DFT results

transition-state theory on HSE06-D3(BJ)//r2SCAN+rVV10 gives the reaction O-H* + Hf(NMe2)4 → O-Hf(NMe2)3* + HNMe2 (Hf(NMe2)4 = tetrakis(dimethylamido)hafnium) at a full inhibitor layer of isopropanol (bound by iPrOH + OH* → C3H7O* + H2O; 5.0 per nm²), less one molecule per cell, on amorphous HfO2 with 6.7×10¹⁴ OH/cm² (1.19 nm² cell, gas at 10 Pa) (remark: not checked against measurements; one patch of a glass that a learned potential made; with estimated vibrations) a Arrhenius activation energy of the reaction from the adsorbed state (250 °C) of 2.62 eV, a log10 of the rate constant of the reaction from the adsorbed state in s⁻¹ (250 °C) of -15.3, a log10 of the reverse rate constant in s⁻¹ (250 °C) of 9.5 and a log10 of the reaction probability per collision (250 °C) of -28.3. transition-state theory on optB88-vdW//r2SCAN+rVV10 gives the reaction O-H* + Ru(EtCp)2 → O-Ru(EtCp)* + EtCpH (Ru(EtCp)2 = bis(ethylcyclopentadienyl)ruthenium) at a full inhibitor layer of (dimethylamino)trimethylsilane (bound by SiMe3(NMe2) + H* → SiC3H9* + C2H7N; 2.8 per nm²) on hydroxylated wurtzite ZnO(0001), with 5.6 bridging OH per nm² (1.44 nm² cell, gas at 10 Pa) (remark: not checked against measurements; from a constrained structure, not a true saddle; the polar slab has an unscreened field; with estimated vibrations) a Arrhenius activation energy of the reaction from the adsorbed state (250 °C) of 4.69 eV, a log10 of the rate constant of the reaction from the adsorbed state in s⁻¹ (250 °C) of -32.3 and a log10 of the reaction probability per collision (250 °C) of -45.2. transition-state theory on optB88-vdW//r2SCAN+rVV10 predicts that the reaction Ru(tmm)(CO)3 → Ru(tmm)(CO)2* + CO* (Ru(tmm)(CO)3 = tricarbonyl(trimethylenemethane)ruthenium) at a full inhibitor layer of butylsilane (bound by SiH3(nBu) → SiC4H11* + ½ H2; 5.6 per nm²), less one molecule per cell, on TiN(100) (clean surface) (1.78 nm² cell, gas at 10 Pa) (remark: not checked against measurements; an unconfirmed saddle; with estimated vibrations) has a Arrhenius activation energy of the reaction from the adsorbed state (250 °C) of 1.94 eV, a log10 of the rate constant of the reaction from the adsorbed state in s⁻¹ (250 °C) of -7.4, a log10 of the reverse rate constant in s⁻¹ (250 °C) of 9.6 and a log10 of the forward rate per site in s⁻¹, ignoring the reverse reaction (250 °C) of -15.0. transition-state theory on optB88-vdW//r2SCAN+rVV10 gives the reaction [C6H6N]* + MoO2Cl2 → Cl* + [C6H6N]MoO2Cl at a full inhibitor layer of aniline (bound by aniline → C6H6N* + ½ H2; 3.9 per nm²) on Mo(110) surface covered by half a monolayer of oxygen on triply coordinated sites in a (2×1) pattern (1.82 nm² cell, gas at 10 Pa) (remark: not checked against measurements; from a constrained structure, not a true saddle; with estimated vibrations) a Arrhenius activation energy of the reaction from the adsorbed state (400 °C) of 1.52 eV, a log10 of the rate constant of the reaction from the adsorbed state in s⁻¹ (400 °C) of -0.4, a log10 of the reverse rate constant in s⁻¹ (400 °C) of 3.2 and a log10 of the reaction probability per collision (400 °C) of -13.2. transition-state theory on optB88-vdW//r2SCAN+rVV10 gives the reaction MoO2Cl2 → MoOCl2* + O* at a full inhibitor layer of butanethiol (bound by BuSH → C4H9S* + ½ H2; 6.1 per nm²), less one molecule per cell, on bare W(110) (1.48 nm² cell, gas at 10 Pa) (remark: not checked against measurements; from a constrained structure, not a true saddle; the adsorbed precursor is ionized, so this holds only at about one per cell; the rate leaves out the wait in a deeper state, so may be far too fast; the reference layer relaxed to a lower form; the top may be a constrained point on the way into the layer; with estimated vibrations) a Arrhenius activation energy of the reaction from the adsorbed state (400 °C) of 0.33 eV and a log10 of the rate constant of the reaction from the adsorbed state in s⁻¹ (400 °C) of 9.7. transition-state theory on r2SCAN+rVV10 predicts that the reaction O-H* + MoO2Cl2 → O-MoO2Cl* + HCl at a full inhibitor layer of pyridine (bound by pyridine → C5H4N* + H*; 2.0 per nm²), less one molecule per cell, on Mo native oxide, modeled as a-MoO3 with 4.1 OH/nm² (1.46 nm² cell, gas at 10 Pa) (remark: not checked against measurements; a lower path may exist; from a constrained structure, not a true saddle; its electronic state is in doubt; one patch of a glass that a learned potential made; the constraint may raise the top; with estimated vibrations) has a Arrhenius activation energy of the reaction from the adsorbed state (400 °C) of 1.14 eV, a log10 of the prefactor of the reaction from the adsorbed state in s⁻¹ (400 °C) of 13.2 and a log10 of the rate constant of the reaction from the adsorbed state in s⁻¹ (400 °C) of 4.7. transition-state theory on r2SCAN+rVV10 predicts that the reaction Ru(dmpd)2 → C14H21Ru* + H* (by C-H scission; Ru(dmpd)2 = bis(2,4-dimethylpentadienyl)ruthenium) on pristine Pt(111) (1.07 nm² cell, gas at 10 Pa) (remark: this method missed its lab check on sticking probabilities; a higher saddle may lie on the way; its electronic state is in doubt; the adsorbed molecule has a nearly broken bond) has a Arrhenius activation energy of the reaction from the adsorbed state (250 °C) of 1.12 eV, a log10 of the prefactor of the reaction from the adsorbed state in s⁻¹ (250 °C) of 13.8 and a log10 of the rate constant of the reaction from the adsorbed state in s⁻¹ (250 °C) of 3.0. transition-state theory on r2SCAN+rVV10 predicts that the reaction HfCp(NMe2)3 → Hf(C5H5)(NMe2)2* + NMe2* (HfCp(NMe2)3 = (cyclopentadienyl)tris(dimethylamido)hafnium) at a full inhibitor layer of octylphosphonic acid (bound by OctPO3H2 → PC8H18O3* + ½ H2; 5.4 per nm²) on pristine Cu(111) (1.48 nm² cell, gas at 10 Pa) (remark: not checked against measurements; a structure isn't fully relaxed; a surface atom is drawn up, over an unknown barrier; from a constrained structure, not a true saddle; its electronic state is in doubt; with estimated vibrations) has a Arrhenius activation energy of the reaction from the adsorbed state (250 °C) of 4.37 eV, a log10 of the prefactor of the reaction from the adsorbed state in s⁻¹ (250 °C) of 9.8, a log10 of the rate constant of the reaction from the adsorbed state in s⁻¹ (250 °C) of -32.3 and a log10 of the reaction probability per collision (250 °C) of -47.1. transition-state theory on ωB97M-V//r2SCAN+rVV10 gives the reaction O-H* + SiH2I2 → O-SiH2I* + HI at a full inhibitor layer of (dimethylamino)trimethylsilane (bound by SiMe3(NMe2) + H* → SiC3H9* + C2H7N; 2.8 per nm²) on amorphous SiO2 with 4.1×10¹⁴ OH/cm² (1.45 nm² cell, gas at 10 Pa) (remark: not checked against measurements; one patch of a glass that a learned potential made; the slab has a lower form; with estimated vibrations) a Arrhenius activation energy of the reaction from the adsorbed state (400 °C) of 1.41 eV, a log10 of the rate constant of the reaction from the adsorbed state in s⁻¹ (400 °C) of 1.5, a log10 of the reverse rate constant in s⁻¹ (400 °C) of -0.1 and a log10 of the reaction probability per collision (400 °C) of -12.7. transition-state theory on optB88-vdW//r2SCAN+rVV10 predicts that the reaction HfCp2Me2 → C12H15Hf* + H* (by C-H scission; HfCp2Me2 = bis(cyclopentadienyl)dimethylhafnium) on bare Co(0001) (0.84 nm² cell, gas at 10 Pa) (remark: r2SCAN+rVV10 missed its lab check on sticking probabilities; crowded by its periodic images) has a Arrhenius activation energy of the reaction from the adsorbed state (250 °C) of 0.21 eV, a log10 of the rate constant of the reaction from the adsorbed state in s⁻¹ (250 °C) of 10.3 and a log10 of the reaction probability per collision (250 °C) of 0.0. transition-state theory on rev-vdW-DF2//r2SCAN+rVV10 predicts that the reaction HfCl4 → HfCl3* + Cl* at a full inhibitor layer of aniline (bound by aniline → C6H6N* + ½ H2; 2.4 per nm²), less one molecule per cell, on pristine Ta(110) (1.23 nm² cell, gas at 10 Pa) (remark: not checked against measurements; with estimated vibrations) has a Arrhenius activation energy of the reaction from the adsorbed state (250 °C) of 0.57 eV, a log10 of the rate constant of the reaction from the adsorbed state in s⁻¹ (250 °C) of 7.6, a log10 of the reverse rate constant in s⁻¹ (250 °C) of 12.1 and a log10 of the forward rate per site in s⁻¹, ignoring the reverse reaction (250 °C) of 4.1. transition-state theory on optB88-vdW//r2SCAN+rVV10 predicts that the reaction Ru(C6H6)* + H2 → Ru(H2)* + C6H6 (with the co-reactant's H-H bond parted) on hydroxylated monoclinic ZrO2(-111), with 4.5 bridging OH per nm², carrying the product of Ru(C6H6)(chd) → Ru(C6H6)* + chd (1.33 nm² cell, gas at 10 Pa) (remark: not checked against measurements; a lower path may exist) has a Arrhenius activation energy of the reaction from the adsorbed state (250 °C) of 0.68 eV, a log10 of the rate constant of the reaction from the adsorbed state in s⁻¹ (250 °C) of 5.3 and a log10 of the reaction probability per collision (250 °C) of -12.6.